* IrCuAl₂ (Cmme, orthorhombic), substitutional tin impurity at the aluminum site (12-fold site), sublattice concentration 1/24: r2SCAN+SOC substitutional energy 2.69 eV
* Ni₂In₂Bi (P3m1, trigonal), substitutional silver impurity at the bismuth site, sublattice concentration 1/6: r²SCAN (remark: doubtful) substitutional energy -0.73 eV
* GeBi4Te7 (P-3m1), Ni substituting for Bi (site 2 of 2), 1 in 12: PBEsol (remark: doubtful: it includes the strain energy of another functional's geometry) substitutional energy 1.50 eV
* Bi₂Te (P3̄m1, trigonal), substitutional antimony impurity at the bismuth site (site 2 of 3), sublattice concentration 1/24: LAK (remark: doubtful: it includes the strain energy of another functional's geometry) substitutional energy 0.29 eV
* CsMg₂Zn₂As₃ (Pmmm, orthorhombic), substitutional gold impurity at the zinc site, sublattice concentration 1/8: r²SCAN substitutional energy 0.79 eV
* zinc-blende aluminium antimonide, substitutional bromine impurity at the antimony site, sublattice concentration 1/16: r2SCAN+D3(BJ)-ATM substitutional energy 1.98 eV
* Sn₂Se₃Te (Pm, monoclinic), substitutional germanium impurity at the tin site (next to 5 Se and 1 Te), sublattice concentration 1/8: vdW-DF-C09 (remark: doubtful: it includes the strain energy of another functional's geometry) substitutional energy 0.75 eV
* MgLa₃AlS₇ (P6₃, hexagonal), substitutional chlorine impurity at the sulfur site (site 3 of 3), sublattice concentration 1/14: r²SCAN substitutional energy 0.90 eV